a single Ir adatom at a close-packed step of Rh(100) / r²SCAN+rVV10 (remark: this method missed its lab check on barriers; the program warned about an electronic state; the slab's magnetism may be an artefact) / activation energy for adatom hopping on the upper terrace 1.238 eV / E_d for hopping along the lower side of the step edge 0.918 eV / energy barrier for an adatom at the upper step edge to hop down to the lower terrace 1.543 eV / additional step-edge barrier for hopping down, taken as descent saddle energy minus terrace saddle energy 0.463 eV / activation energy for step descent via the exchange mechanism, starting at the upper edge 0.876 eV / saddle-point energy for step descent by exchange relative to the terrace-diffusion saddle point -0.204 eV
isolated Cu adatom at the A step of stepped Al(111) (square microfacet) / RPBE (remark: the same calculation in r2SCAN+rVV10 missed its lab check on barriers) / activation energy for adatom hopping on the upper terrace 0.052 eV / E_d for hopping along the lower side of the step edge 0.490 eV / energy barrier for an adatom at the upper step edge to hop down to the lower terrace 0.258 eV / additional step-edge barrier for hopping down, taken as descent saddle energy minus terrace saddle energy 0.113 eV / activation energy for step descent via the exchange mechanism, starting at the upper edge 0.011 eV / saddle-point energy for step descent by exchange relative to the terrace-diffusion saddle point -0.134 eV
isolated Mo adatom at the A step of stepped Cu(111) (square microfacet) / r²SCAN+rVV10 (remark: this method missed its lab check on barriers; the adatom is metastable, as it's lower once it enters or rearranges the surface) / activation energy for adatom hopping on the upper terrace 0.045 eV / E_d for hopping along the lower side of the step edge 0.241 eV / energy barrier for an adatom at the upper step edge to hop down to the lower terrace 0.632 eV / additional step-edge barrier for hopping down, taken as descent saddle energy minus terrace saddle energy 0.632 eV / activation energy for step descent via the exchange mechanism, starting at the upper edge 0.363 eV / saddle-point energy for step descent by exchange relative to the terrace-diffusion saddle point 0.363 eV
isolated Mo adatom at the A step of stepped Ru(0001) (square microfacet) / RPBE (remark: the same calculation in r2SCAN+rVV10 missed its lab check on barriers) / activation energy for adatom hopping on the upper terrace 0.548 eV / energy barrier for an adatom at the upper step edge to hop down to the lower terrace 0.986 eV / additional step-edge barrier for hopping down, taken as descent saddle energy minus terrace saddle energy 0.696 eV / activation energy for step descent via the exchange mechanism, starting at the upper edge 0.380 eV / saddle-point energy for step descent by exchange relative to the terrace-diffusion saddle point 0.091 eV
a single Ir adatom at an A step (with a square microfacet), with Co in every second site of its edge, of Ir(111) / DFT (PBEsol) (remark: the same calculation in r2SCAN+rVV10 missed its lab check on barriers; the adatom is metastable, as it's lower once it enters or rearranges the surface; the added element's arrangement is assumed) / activation energy for adatom hopping on the upper terrace 0.473 eV / E_d for hopping along the lower side of the step edge 1.467 eV / energy barrier for an adatom at the upper step edge to hop down to the lower terrace 0.758 eV / additional step-edge barrier for hopping down, taken as descent saddle energy minus terrace saddle energy 0.008 eV / activation energy for step descent via the exchange mechanism, starting at the upper edge 0.134 eV / saddle-point energy for step descent by exchange relative to the terrace-diffusion saddle point -0.616 eV
Mo self-adatom at a close-packed step on Mo(110), Cu impurities filling alternate edge positions / DFT (PBEsol) (remark: the same calculation in r2SCAN+rVV10 missed its lab check on barriers; the adatom is metastable, as it's lower once it enters or rearranges the surface; the added element's arrangement is assumed) / activation energy for adatom hopping on the upper terrace 0.677 eV / E_d for hopping along the lower side of the step edge 0.710 eV / energy barrier for an adatom at the upper step edge to hop down to the lower terrace 1.947 eV / additional step-edge barrier for hopping down, taken as descent saddle energy minus terrace saddle energy 1.793 eV
a single Ir adatom at a B step (with a triangular microfacet) of Co(0001) / r²SCAN+rVV10 (remark: this method missed its lab check on barriers; the adatom is metastable, as it's lower once it enters or rearranges the surface; it may sink or react before it hops) / activation energy for adatom hopping on the upper terrace 0.013 eV / E_d for hopping along the lower side of the step edge 0.466 eV